Computed values

Calculations on SiSe in Cmcm with r²SCAN+rVV10 yield a modulus of rigidity of 20 GPa and a Young's modulus of 51 GPa.
Calculations on Zn5S3F4 in C2221 with HSE06 hybrid DFT yield a calculated band gap E$_g$ of 3.21 eV.
With r2SCAN meta-GGA, we obtain for V2W3Bi in I4/mmm a formation energy from the elements of 0.00 eV/atom.
Calculations on HfMg$_2$O$_8$RhTa in No. 5 with HSE06 hybrid DFT yield a calculated minimum direct band gap of 3.95 eV, a ρ$_{calc}$ of 6.93 g/cm^3 and a decomposition energy ΔE$_d$ (compound minus competing phases) of 78 meV per atom.
With r2SCAN meta-GGA, we obtain for Fe$_4$P$_{12}$Y in No. 204 a ρ$_{calc}$ of 4.87 g/cm^3, a decomposition energy ΔE$_d$ (compound minus competing phases) of 31 meV per atom, a cohesive energy of 4.27 eV/atom and a density of states at the Fermi level of 0.37 per eV per atom.
Calculations on Ge$_3$Ta$_5$ in No. 140 with r2SCAN meta-GGA yield an average energy of a set of vacancies of 1.68 eV.
With HSE06 hybrid DFT, we obtain for Co$_8$O$_{32}$S$_7$Te in No. 35 a formation energy from the elements of -1.45 eV/atom.
With r2SCAN meta-GGA, we obtain for AsGeNi$_4$ in No. 62 a ρ$_{calc}$ of 8.86 g/cm^3, a decomposition energy ΔE$_d$ (compound minus competing phases) of 46 meV per atom, a cohesive energy of 4.45 eV/atom and a density of states at the Fermi level of 0.32 per eV per atom.
Calculations on Mo2ReGeSi5 in I4mm with r2SCAN meta-GGA yield a ρ$_{calc}$ of 8.07 g/cm^3, a decomposition energy ΔE$_d$ (compound minus competing phases) of 90 meV per atom, a cohesive energy of 5.40 eV/atom and a density of states at the Fermi level of 0.24 per eV per atom.
Calculations on the (10-12) surface of HfN in P63/mmc with r2SCAN meta-GGA yield an E$_{vac}$ − E$_F$ of 3.58 eV. Measurements on HfN (Fm-3m) find a work function of 3.7 eV.
With r2SCAN meta-GGA, we obtain for C$_3$LiO$_2$Ta$_2$Zr$_2$ in No. 156 a volume per atom of 11.7 A^3/atom.
Calculations on Ga$_3$O$_{12}$V$_2$Y$_3$ in No. 230 with r2SCAN meta-GGA yield an incompressibility of 173 GPa.